Compound  Case  Theory  Remark  Result
amorphous In-Ga-Zn oxide (In:Ga:Zn = 1:1:2)  Ga atom (bonded to 4 O; 2.60 Å from the defect) at interstitial H (charge -1; as a hydroxyl; nearest metals Zn at 2.6 Å, Zn at 2.6 Å, Ga at 2.6 Å, Ga at 2.6 Å and In at 2.9 Å)  HSE06 on r2SCAN geometries  such values missed their lab check; a learned potential made the glass; metals trap two of the electrons, and in HSE06 such forms are almost never as stable as charge +1; includes a lasting rearrangement of the glass  ⁷¹Ga NMR quadrupolar coupling parameter C_Q 20.4 MHz
amorphous 1:3:2 indium-gallium-zinc oxide  Ga atom (bonded to 4 O; 3.79 Å from the defect) at an O vacancy (charge +2; the missing O was bonded to 2 In and 1 Zn; nearest metals In at 2.2 Å, In at 2.5 Å, Zn at 2.7 Å, Ga at 3.4 Å and Ga at 3.5 Å)  HSE06 on r2SCAN geometries  such values missed their lab check; a learned potential made the glass; includes a lasting rearrangement of the glass; the sign means little, as η is near 1  ⁷¹Ga NMR quadrupolar coupling parameter C_Q -19.8 MHz
InGaZnO4 (amorphous)  Ga atom (bonded to 5 O; to 6 O without the defect; 3.65 Å from the defect) at an O vacancy holding two H (charge 0; as two H on metals; the missing O was bonded to 1 Ga and 3 Zn; nearest metals Zn at 1.7 Å, Zn at 1.9 Å, Zn at 2.5 Å, Ga at 3.1 Å and In at 3.4 Å)  r2SCAN  such values missed their lab check; a learned potential made the glass  ⁷¹Ga NMR quadrupolar coupling parameter C_Q 15.0 MHz; quadrupolar asymmetry 0.67
amorphous 1:3:6 indium-gallium-zinc oxide  Ga atom (bonded to 4 O; to 5 O without the defect; 3.79 Å from the defect) at an O vacancy (charge +2; the missing O was bonded to 1 Ga and 2 Zn; nearest metals Ga at 1.8 Å, Zn at 2.6 Å, Zn at 3.0 Å, Zn at 3.3 Å and Zn at 3.5 Å)  LAK on r2SCAN geometries  such values missed their lab check; a learned potential made the glass; includes a lasting rearrangement of the glass  ⁷¹Ga NMR quadrupolar coupling parameter C_Q 17.3 MHz
amorphous 1:2:1 indium-gallium-zinc oxide  Ga atom (bonded to 5 O; 3.75 Å from the defect) at an O vacancy holding one H (charge -1; as H on metal; the missing O was bonded to 1 In, 1 Ga and 1 Zn; nearest metals Ga at 1.7 Å, In at 2.1 Å, Zn at 2.5 Å, Ga at 2.9 Å and Ga at 3.1 Å)  HSE06 on r2SCAN geometries  such values missed their lab check; a learned potential made the glass; it may ionize in a larger cell; metals trap two of the electrons, and in HSE06 such forms are almost never as stable as charge +1  ⁷¹Ga NMR quadrupolar coupling parameter C_Q 7.0 MHz
amorphous 3:1:2 indium-gallium-zinc oxide  Ga atom (bonded to 4 O; 2.54 Å from the defect) at interstitial H (charge +1; as a hydroxyl; nearest metals Zn at 2.2 Å, Ga at 2.5 Å, In at 2.6 Å, In at 2.9 Å and In at 2.9 Å)  r2SCAN  such values missed their lab check; a learned potential made the glass  ⁷¹Ga NMR quadrupolar coupling parameter C_Q 16.3 MHz; quadrupolar asymmetry 0.30
Ga2O3 (amorphous)  Ga atom (with a share of the trapped electrons; neighbours O at 1.89, 1.94 and 1.95 Å; nearest metal Ga at 2.37 Å; 3.26 Å from the defect) at interstitial H (charge -1; as a hydroxyl; nearest metals Ga at 2.4 Å, Ga at 2.7 Å, Ga at 2.8 Å, Ga at 2.9 Å and Ga at 3.1 Å)  r2SCAN  such values missed their lab check; a learned potential made the glass; metals trap two of the electrons, and in HSE06 such forms are almost never as stable as charge +1; the sign means little, as η is near 1  ⁷¹Ga NMR quadrupolar coupling parameter C_Q -22.1 MHz; quadrupolar asymmetry 1
a-In-Ga-O (cation ratio In:Ga = 1:1)  Ga atom (bonded to 5 O; 3.98 Å from the defect) at interstitial H (charge +1; as a hydroxyl; nearest metals Ga at 2.4 Å, In at 2.7 Å, Ga at 3.0 Å, Ga at 3.0 Å and In at 3.1 Å)  HSE06 on r2SCAN geometries  such values missed their lab check; a learned potential made the glass  ⁷¹Ga NMR quadrupolar coupling parameter C_Q 16.2 MHz
amorphous Ga-Zn oxide (Ga:Zn = 5:1)  Ga atom (bonded to 5 O at 1.88 to 1.97 Å), defect-free, quenched sample 1  r2SCAN with semicore states  such values missed their lab check; a learned potential made the glass  ⁷¹Ga NMR quadrupolar coupling parameter C_Q 12.8 MHz
amorphous Ga-Zn oxide (Ga:Zn = 2:1)  Ga atom (bonded to 4 O at 1.82 to 1.89 Å), defect-free, quenched sample 2  HSE06 on r2SCAN geometries  such values missed their lab check; a learned potential made the glass  ⁷¹Ga NMR quadrupolar coupling parameter C_Q 19.6 MHz
amorphous 2:1:1 indium-gallium-zinc oxide  Ga atom (bonded to 5 O; 3.54 Å from the defect) at interstitial H (charge -1; as a hydroxyl; nearest metals In at 2.8 Å, In at 2.8 Å, In at 2.9 Å, In at 3.0 Å and In at 3.1 Å)  HSE06 on r2SCAN geometries  such values missed their lab check; a learned potential made the glass; it may ionize in a larger cell; metals trap two of the electrons, and in HSE06 such forms are almost never as stable as charge +1; includes a lasting rearrangement of the glass  ⁷¹Ga NMR quadrupolar coupling parameter C_Q -12.1 MHz
amorphous 2:2:1 indium-gallium-zinc oxide  Ga atom (bonded to 4 O at 1.83 to 1.86 Å), undefected host, quenched structure no. 1  HSE06 on r2SCAN geometries  such values missed their lab check; a learned potential made the glass  ⁷¹Ga NMR quadrupolar coupling parameter C_Q -13.8 MHz
a-Ga-Zn-O (cation ratio Ga:Zn = 1:5)  Ga atom (bonded to 4 O; 2.28 Å from the defect) at interstitial H (charge -1; as a hydroxyl; nearest metals Zn at 2.2 Å, Ga at 2.3 Å, Zn at 2.5 Å, Zn at 2.6 Å and Zn at 2.7 Å)  HSE06 on r2SCAN geometries  such values missed their lab check; a learned potential made the glass; metals trap two of the electrons, and in HSE06 such forms are almost never as stable as charge +1; includes a lasting rearrangement of the glass  ⁷¹Ga NMR quadrupolar coupling parameter C_Q 20.6 MHz
amorphous 1:1:4 indium-gallium-zinc oxide  Ga atom (bonded to 4 O; 3.99 Å from the defect) at interstitial H (charge -1; as H on metal; nearest metals Zn at 1.6 Å, Zn at 1.7 Å, Zn at 2.9 Å, Ga at 3.2 Å and In at 3.5 Å)  LAK on r2SCAN geometries  such values missed their lab check; a learned potential made the glass; usually not the lowest form at this charge; includes a lasting rearrangement of the glass  ⁷¹Ga NMR quadrupolar coupling parameter C_Q -17.9 MHz
amorphous 1:4:1 indium-gallium-zinc oxide  Ga atom (bonded to 6 O; 2.55 Å from the defect) at an O vacancy holding two H (charge +2; as one H on metal and a hydroxyl; the missing O was bonded to 1 In and 2 Ga; nearest metals Ga at 1.6 Å, Ga at 2.0 Å, In at 2.6 Å, Ga at 3.2 Å and Ga at 3.3 Å)  HSE06 on r2SCAN geometries  such values missed their lab check; a learned potential made the glass  ⁷¹Ga NMR quadrupolar coupling parameter C_Q 23.5 MHz
amorphous In-Ga oxide (In:Ga = 1:5)  Ga atom (bonded to 6 O; to 5 O without the defect; 2.81 Å from the defect) at interstitial H (charge -1; as a hydroxyl; nearest metals Ga at 2.3 Å, Ga at 2.4 Å, In at 2.6 Å, Ga at 2.8 Å and Ga at 3.0 Å)  r2SCAN  such values missed their lab check; a learned potential made the glass; metals trap two of the electrons, and in HSE06 such forms are almost never as stable as charge +1  ⁷¹Ga NMR quadrupolar coupling parameter C_Q 14.8 MHz; quadrupolar asymmetry 0.27